1. pristine (111) facet of Cu, ordered monolayer of the thiol C8H18S (R-SH → RS* + ½ H2, R = octyl), 3.64 molecules per nm², 1 per cell: rev-vdW-DF2 (remark: not checked against measurements) work function of the uncoated surface 5.07 eV